DFT results

Na<sub>2</sub>Fe<sub>2</sub>O<sub>3</sub>F<sub>2</sub> in No. 12 / PBE+U / formation enthalpy -2.10 eV per atom
Hf<sub>2</sub>TiSiO<sub>8</sub> in No. 119, -2.4% uniaxial strain along [110] / GGA-PBEsol (remark: doubtful) / shortest Hf nearest-neighbour distance 2.054 Å
HfZrMoN<sub>3</sub> in No. 156 / GGA-PBEsol / average volume per atom 11.0 Å³ per atom
HgFe2S4 in Fd-3m / MACE-MPA-0 (machine-learned potential) / average volume per atom 17.7 Å³ per atom